crystal; case; theory; remark; result
the aqueous cleavage of the Hf-O bond of Hf(OH)3-OHf(OH)3 (a cluster model of HfO2) by Cl⁻; 3 further explicit waters, etchant at 1 mol/L, a path on which the metal first binds the new group; ωB97M-V/SMD//B3LYP-D4; "this method missed its lab check; the change with temperature is unreliable; the metal has fewer neighbors than in many solids, so may react far more easily than its film; the metal may hold too few waters; ωB97M-V's barriers on metals are below measured ones; forms with a further bridge, which can be much lower, were left out"; "activation free energy at 80 °C (largest rise from the reactants or any earlier minimum) 65.3 kJ/mol; log10 of the Eyring rate constant per bond (s⁻¹) at 80 °C and 1 M etchant 3.2"
Si–N bond cleavage in Si(NH2)3-NHSiF3 (silicon nitride cluster model) via acid hydrolysis with aqueous H3O⁺; plus 3 explicit H2O, etchant conc. 1 M, proceeding associatively; ωB97M-V/SMD//B3LYP-D4; "this method missed its lab check; the change with temperature is unreliable; probably overstates the barrier, as another protonated group would leave first; ωB97M-V's Si-N barriers are far below those from measured etch rates"; "activation free energy at 80 °C (largest rise from the reactants or any earlier minimum) 110.9 kJ/mol; log10 of the Eyring rate constant per bond (s⁻¹) at 80 °C and 1 M etchant -3.5; activation free energy at 160 °C (largest rise from the reactants or any earlier minimum) 112.8 kJ/mol; log10 of the Eyring rate constant per bond (s⁻¹) at 160 °C and 1 M etchant -0.6"
Si–O bond cleavage in Si(OSiH3)3-OSiH3 (a cluster model of SiO2) by HF2⁻ in aqueous solution; plus 3 explicit H2O, etchant conc. 1 M, proceeding associatively; ωB97M-V/SMD//B3LYP-D4; "this method missed its lab check; the change with temperature is unreliable"; "activation free energy at 80 °C (largest rise from the reactants or any earlier minimum) 66.0 kJ/mol; log10 of the Eyring rate constant per bond (s⁻¹) at 80 °C and 1 M etchant 3.1"
aqueous-phase reaction of H2O with SiH2(OH)-SiH2OH (Si cluster model) that breaks the Si-Si bond; 3 additional explicit water molecules, pure water, associative mechanism; ωB97M-V/SMD//B3LYP-D4; "this method missed its lab check; the change with temperature is unreliable"; "activation free energy at 80 °C (largest rise from the reactants or any earlier minimum) 117.1 kJ/mol; log10 of the pseudo-first-order Eyring rate constant per bond in s⁻¹ at 80 °C in pure water -4.4; activation free energy at 160 °C (largest rise from the reactants or any earlier minimum) 130.9 kJ/mol; log10 of the pseudo-first-order Eyring rate constant per bond in s⁻¹ at 160 °C in pure water -2.8"
aqueous-phase scission of the germanium–oxygen bond in GeCl3-OGeH3 (a molecular model for GeO2) by H2O2 (whose oxygen–oxygen bond stays intact); plus 3 explicit H2O, etchant conc. 1 M, proceeding associatively; ωB97M-V/SMD//B3LYP-D4; "this method missed its lab check; the change with temperature is unreliable"; "activation free energy at 80 °C (largest rise from the reactants or any earlier minimum) 72.3 kJ/mol; log10 of the Eyring rate constant per bond (s⁻¹) at 80 °C and 1 M etchant 2.2"
NH3-assisted hydrolysis of the Si–C bond in Si(OH)3-CH3 (a low-k organosilicate cluster model) in aqueous solution; plus 3 explicit H2O, etchant conc. 1 M, proceeding associatively; ωB97M-V/SMD//B3LYP-D4; "this method missed its lab check; the change with temperature is unreliable"; "activation free energy at 80 °C (largest rise from the reactants or any earlier minimum) 173.4 kJ/mol; log10 of the Eyring rate constant per bond (s⁻¹) at 80 °C and 1 M etchant -12.8"
HF2⁻-mediated Si–N bond breaking in the SiF3-NHSiH3 cluster model of silicon nitride in water; no further explicit waters, etchant at 1 mol/L, associative path; ωB97M-V/SMD//B3LYP-D4; "this method missed its lab check; the change with temperature is unreliable; with so few waters the separated reactants lie too high, so the etchant seems too reactive; ωB97M-V's Si-N barriers are far below those from measured etch rates"; "activation free energy at 80 °C (largest rise from the reactants or any earlier minimum) 40.5 kJ/mol; log10 of the Eyring rate constant per bond (s⁻¹) at 80 °C and 1 M etchant 6.9"
Ge–H oxidation reaction between GeH3-H and CH3C(O)OOH in water; +3 explicit H2O, 1 M etchant, 1-step oxidation; ωB97M-V/SMD//B3LYP-D4; "this method missed its lab check; the change with temperature is unreliable; B3LYP-D4 and ωB97M-V disagree, so the saddle may be misplaced; probably too high, as this functional overestimates saddles with a long O-O bond; ωB97M-V's barriers for Ge and SiGe are far above those from measured etch rates"; "activation free energy at 80 °C (largest rise from the reactants or any earlier minimum) 143.2 kJ/mol; log10 of the Eyring rate constant per bond (s⁻¹) at 80 °C and 1 M etchant -8.3"
reaction Si(SiH3)F2-SiH3 + H2F3⁻ (Si-Si cleavage, aqueous, Si cluster model); plus 3 explicit H2O, etchant conc. 1 M, proceeding associatively; ωB97M-V/SMD//B3LYP-D4; "this method missed its lab check; the change with temperature is unreliable; rough, as its top isn't a saddle"; "activation free energy at 80 °C (largest rise from the reactants or any earlier minimum) 70.4 kJ/mol; log10 of the Eyring rate constant per bond (s⁻¹) at 80 °C and 1 M etchant 2.5"
the aqueous cleavage of the Sn-O bond of Sn(OH)3-OSi(OH)3 (a cluster model of a silicate of Sn) by water; 3 further explicit waters, in pure water, hydrolysis; ωB97M-V/SMD//B3LYP-D4; "this method missed its lab check; the change with temperature is unreliable; rough, as its top isn't a saddle; the metal has fewer neighbors than in many solids, so may react far more easily than its film; the metal may hold too few waters; ωB97M-V's barriers on metals are below measured ones; forms with a further bridge, which can be much lower, were left out"; "activation free energy at 80 °C (largest rise from the reactants or any earlier minimum) 47.3 kJ/mol; log10 of the pseudo-first-order Eyring rate constant per bond in s⁻¹ at 80 °C in pure water 5.9; activation free energy at 160 °C (largest rise from the reactants or any earlier minimum) 49.7 kJ/mol; log10 of the pseudo-first-order Eyring rate constant per bond in s⁻¹ at 160 °C in pure water 7.0"
wet-chemical oxidation of the silicon–germanium bond in SiH2(GeH3)–GeH3 (SiGe cluster model) by aqueous peracetic acid; +3 explicit H2O, 1 M etchant, 1-step oxidation; ωB97M-V/SMD//B3LYP-D4; "this method missed its lab check; the change with temperature is unreliable; ωB97M-V's barriers for Ge and SiGe are far above those from measured etch rates"; "activation free energy at 80 °C (largest rise from the reactants or any earlier minimum) 128.6 kJ/mol; log10 of the Eyring rate constant per bond (s⁻¹) at 80 °C and 1 M etchant -6.1"
aqueous cleavage of the Si-F bond of Si(OSiH3)3-F (a cluster model of fluorinated SiO2) by H3PO4; plus 3 explicit H2O, etchant conc. 1 M, proceeding associatively; ωB97M-V/SMD//B3LYP-D4; "this method missed its lab check; the change with temperature is unreliable"; "activation free energy at 80 °C (largest rise from the reactants or any earlier minimum) 86.6 kJ/mol; log10 of the Eyring rate constant per bond (s⁻¹) at 80 °C and 1 M etchant 0.1; activation free energy at 160 °C (largest rise from the reactants or any earlier minimum) 106.1 kJ/mol; log10 of the Eyring rate constant per bond (s⁻¹) at 160 °C and 1 M etchant 0.2"